Computed values

OH-terminated SiO2(101) (α-cristobalite, single silanols, 4.9 OH nm⁻²), etch step (*CH2)SiF3 + HF(g) + H2O(g) → *CH3 + H2O(g) + SiF4(g) (HF breaking the last Si-C back bond, with H2O as the proton's relay), 1.63 nm² slab model
functional: r2SCAN+rVV10
remark: not checked against measurements
coadsorption energy E_coads of both reactant molecules (negative = bound): -1.44 eV
energy of reaction for infinitely separated reactants and products: -1.07 eV
energy of the adsorbed products relative to the separated reactants: -1.80 eV
ΔE_des for removal of both gas-phase products: 0.73 eV

a Se vacancy near the interface of h-BN on monolayer WSe2, 1.6 Å into the monolayer WSe2 from interface 1
functional: TASK
remark: one site in one model; shallow levels aren't counted; includes a wider rearrangement of the stack
stable charge state with the Fermi level at the VBM of monolayer WSe2: 0.00 e
charge state with the lowest formation energy for E_F at the CBM of ML WSe2: -1 e

c-Si (Fd-3m) containing 1.5×10²¹ Mg atoms per cm³ on lattice sites (3.12 at.%), neutral dopants in a periodic supercell, undoped r2SCAN lattice parameters, without SOC
functional: TASK on r2SCAN geometries
remark: not checked against measurements; its carriers are neither clearly free nor bound
energy shift of the bottom of the conduction band on doping, with the cores of the host atoms lined up: 0.169 eV
conduction-band-edge spectral weight after doping: 92 %
magnesium character of the conduction band edge: 1.0 %

wurtzite AlN, V_N-Y_Al complex, defect charge of +1
functional: r²SCAN
remark: leaves out electrons in basins with no nucleus
average partial charge from Bader analysis of 2 nitrogen atoms 3.6 Å away from the defect center: -2.40 e

amorphous indium gallium oxide with an atomic In:Ga ratio of 3:1, O atom (bonded to 4 In; to 3 In without the defect; 2.54 Å from the defect) at interstitial H (charge -1; as H on metal; nearest metals In at 1.8 Å, In at 2.0 Å, Ga at 2.9 Å, In at 3.1 Å and In at 3.3 Å)
functional: HSE06 on r2SCAN geometries
remark: such values missed their lab check; a learned potential made the glass; usually not the lowest form at this charge; the sign means little, as η is near 1
C_Q (e²qQ/h) of ¹⁷O: -1.09 MHz

the first intermediate in the aqueous cleavage of the Si-O bond of SiF3-OH by H2PO4⁻, 3 further explicit waters, etchant at 1 mol/L, associative path; at this point: adduct
functional: ωB97M-V/SMD//B3LYP-D4
Wiberg bond index (WBI) for the Si-O bond to the departing group: 0.73
partial charge on the central Si from IAO population analysis: 2.00 e
q_IAO(leaving O): -0.92 e

bond-breaking step that turns adsorbed CH3CCH into adsorbed CH3CC plus hydrogen adatom on Si/Ti-terminated Ti5Si3(0001)
functional: rev-vdW-DF2
remark: the program warned about an electronic state
length of the breaking C-H bond in the transition state: 1.55 Å
absolute value of the transition-state imaginary frequency, frozen slab: 861 cm^-1
E_ZPE(TS) − E_ZPE(IS): -0.16 eV

copper on the indium site near the interface of a-HfO2 on a-In3GaZn2O8, 6-coordinated site (all O) in amorphous In3GaZn2O8, 0.6 Å away from interface 2
functional: HSE
remark: one site in one model; includes a wider rearrangement of the stack; involves a charge at which the stack's own anions bond to each other; a broken-symmetry spin state
(+2/+1) charge transition level above the VBM of amorphous In3GaZn2O8: 1.05 eV
thermodynamic transition level (+2/+1), energy below the conduction band minimum of amorphous In3GaZn2O8: 1.22 eV
(+2/+1) charge transition level above the VBM of amorphous HfO2: 1.04 eV
thermodynamic transition level (+2/+1), energy below the conduction band minimum of amorphous HfO2: 4.52 eV

In2O3 in non-crystalline form, one H2 molecule, at one cell's bottleneck, in a ring of 3 In and 3 O atoms, centred 1.81 Å from the nearest atom of the undisturbed glass, closest contact H to O 1.71 Å, at the transition state
functional: r2SCAN+rVV10
remark: a learned potential made the glass; for the intact gas, which may also react with the glass; the barrier is only a lower bound for its path
net Bader charge on the molecule: 0.01 e
molecular bond length d: 0.783 Å
Δr_max of the host atoms: 0.27 Å
E_strain (glass): 0.55 eV

CH3OH adsorbed on the Ir(211) surface precovered with 12.8 × 10^14 F atoms/cm², lateral cell area: 1.09 nm²
functional: rev-vdW-DF2
shortest O-Ir distance (adsorbate O, surface Ir): 2.06 Å
length of the longest C-H bond within the adsorbed species: 1.10 Å
C–O bond length in the adsorbate: 1.48 Å
O–H bond length in the adsorbate: 1.01 Å

BaF2 (111), reaction Ba(HCOO)* + F* → Ba vacancy + BaF(HCOO)(g) at a top Ba atom (originally bonded to 7 F), A = 1.48 nm² per surface cell
functional: HSE06-D3(BJ)//r2SCAN+rVV10
remark: not checked against measurements
desorption energy of the volatile etch product: 5.42 eV

amorphous In-Ga-Zn-O (In:Ga:Zn = 1:4:1), O atom (bonded to 2 Ga and 1 Zn; 3.54 Å from the defect) at interstitial H (charge -1; as a hydroxyl; nearest metals Ga at 2.4 Å, Zn at 2.5 Å, Ga at 2.8 Å, In at 2.8 Å and Zn at 3.0 Å)
functional: HSE06 on r2SCAN geometries
remark: such values missed their lab check; a learned potential made the glass; metals trap two of the electrons, and in HSE06 such forms are almost never as stable as charge +1
C_Q (e²qQ/h) of ¹⁷O: 6.01 MHz

InGaZnO4 (indium gallium zinc oxide) (#10), F_i-Mg_Zn complex, ordered cations, spin moment of 1 μB in the 0 charge state and 0 μB in the -1 charge state
functional: r²SCAN
remark: the same atoms are lower as another defect; from an extrapolated curve; such values missed their lab check
relaxation energy in charge state 0, from the equilibrium geometry of charge state -1: 0.36 eV
Huang–Rhys factor S for relaxation in charge state 0 from the geometry of charge state -1: 8.2

HfZrO4 (Pc), Cr on Hf's site, polar orthorhombic phase, Hf and Zr in alternate (001) planes, charge +1, spin 1/2, about C1 symmetry, nucleus: O with 1 Cr at 1.83 Å, 1 Hf at 2.09 Å and 1 Zr at 2.24 Å, 1.83 Å from the atom with the most spin
functional: r2SCAN on HSE06 geometries
remark: may be spin-contaminated; in a test radical the isotropic part was over 25% off the all-electron value
isotropic ¹⁷O hyperfine constant A_iso: 2.12 MHz
anisotropic ¹⁷O hyperfine coupling constant b (A∥ = a + 2b): -5.28 MHz

reaction Ru(PhEt)* → Ru(cyclo[C(CHCH3)CHCHCHCHCH])* + H* on Ru(0001), PhEt: ethylbenzene
functional: harmonic transition-state theory on optB88-vdW//rev-vdW-DF2
remark: the same calculation in rev-vdW-DF2 missed its lab check on barriers; an adsorbate's ring lies on the surface, and has nearly left its metal
log₁₀(k_−1/s⁻¹), reverse step, per site with θ = 1 for each reacting adsorbate, T = 300 °C: 2.8

β-Si3N4(10-10) with 4.5 NH2 and 4.5 NH per nm², etch step (*N)SiF3 + HF(g) + H2O(g) → *NH + H2O(g) + SiF4(g) (HF breaking the last Si-N back bond, with H2O as the proton's relay; once the site has reacted with 2 HF; the site also has a dative bond to *NH2), 1.32 nm² cell
functional: transition-state theory on RPBE//r2SCAN+rVV10
remark: r2SCAN+rVV10 missed its lab check on barriers
log₁₀[k(25 °C)/s⁻¹] for reaction from the adsorbed complex: -6.9
log₁₀[k(250 °C)/s⁻¹] for reaction from the adsorbed complex: 1.4
log₁₀[k(600 °C)/s⁻¹] for reaction from the adsorbed complex: 5.7

the reaction MoO2Cl2* → MoOCl2* + O* on Mo(321) precovered with 7.2 CO per nm², 1.11 nm² cell
functional: harmonic transition-state theory on RPBE//rev-vdW-DF2
remark: the layer rearranges into a higher form than its reference, and a lower one may exist; it may split as it lands; may be too fast, as any rise to the separated fragments isn't counted
log10 k_fwd (s⁻¹) at 200 °C: 8.8
log10 k_fwd (s⁻¹) at 300 °C: 9.6
log10 k_fwd (s⁻¹) at 400 °C: 10.1

clean monoclinic WO3(001) surface, etch step *W + *OH + HF(g) → *W-F + H2O(g) (HF turning OH into H2O; once the site has reacted with 1 HF), A = 1.08 nm² per surface cell
functional: rev-vdW-DF2//r2SCAN+rVV10
remark: not checked against measurements; a better way to the gas may need less
energy to desorb the gaseous product: 2.05 eV

β-Ga2O3, O_i-Sn_Ga complex, S = 1/2 center of charge 0 and roughly C1 symmetry, on the Ga site coordinated by 6 O at 2.00 Å on average
functional: DD-PBE0 on HSE06 geometries
remark: this charge is never the stable one
combined contribution of all gallium atoms to the net spin magnetisation: -0.02 electrons
combined contribution of all oxygen atoms to the net spin magnetisation: 1.03 electrons
combined contribution of all tin atoms to the net spin magnetisation: -0.01 electrons

amorphous In-Ga oxide (In:Ga = 1:1), O atom (bonded to 2 In and 2 Ga; 3.66 Å from the defect) at an O vacancy holding one H (charge +1; as H on metal; the missing O was bonded to 2 In and 2 Ga; nearest metals Ga at 1.6 Å, In at 2.2 Å, In at 2.3 Å, Ga at 2.6 Å and Ga at 3.6 Å)
functional: r²SCAN
remark: such values missed their lab check; a learned potential made the glass
C_Q (e²qQ/h) of ¹⁷O: -2.33 MHz
asymmetry parameter of the nuclear quadrupole interaction: 0.47

breaking of the Ge-Si bond in a cluster model of SiGe, GeH2F-SiH3, on reaction with HF in the aqueous phase, explicit solvation by 3 extra waters, 1 molar etchant, direct channel, not via an adduct
functional: LC-ωPBE-D3(BJ)/SMD//B3LYP-D4
remark: this method missed its lab check; ωB97M-V's barriers for Ge and SiGe are far above those from measured etch rates
Gibbs free energy of activation ΔG‡ at 25 °C for the greatest climb from the reactants or any previously reached minimum: 169.3 kJ mol⁻¹
log10 of the pseudo-first-order Eyring rate constant per bond in s⁻¹ at 25 °C and 1 mol/L etchant: -16.9

product complex of the gas-phase ligand exchange SnCl2 + Al(N(CH3)2)3 → Sn(N(CH3)2)Cl + Al(N(CH3)2)2Cl, total electron spin 0
functional: PBE0-D3(BJ)//ωB97X-D3(BJ)
remark: not checked against measurements
enthalpy relative to the separated reactants at 298 K: -219.8 kJ mol⁻¹

the reaction Hf(N(CH3)2)3(Cp)* → Hf(CH3NCH2)(N(CH3)2)2(Cp)* + H* on Si-terminated HfSi(210) (axes b < c < a)
functional: harmonic transition-state theory on RPBE//rev-vdW-DF2
remark: DFT didn't follow the whole path; the reactant is unbound in this method, so this means little
log10 k_fwd (s⁻¹) at 200 °C: -2.3
log10 k_fwd (s⁻¹) at 300 °C: 0.2
log10 k_fwd (s⁻¹) at 400 °C: 1.9

the reaction cyclo[CH2CH2CHCHCH]* → CpH* + H* on Al/Ru-terminated RuAl(110)
functional: r2SCAN+rVV10//rev-vdW-DF2
remark: not checked against measurements; the slab's lower magnetic state isn't used
reaction energy E_rxn, non-interacting separate adsorbates: -0.52 eV